Calculated properties

| crystal | space group | system | theory | electron affinity χ [eV] |
|---|---|---|---|---|
| Ga2AlAsSb2 | P3m1 | (11-20) surface, 4.2 Å film | DFT-HSE06 | 3.49 |